Simulation summary

Crystal; Symmetry; System; Theory; ΔE_sub [eV]
rhombohedral Sr₃ZnPtO₆; R-3c, no. 167; Sb(Pt) center, sublattice concentration 1/4; MACE-MPA-0 (machine-learned potential); -2.78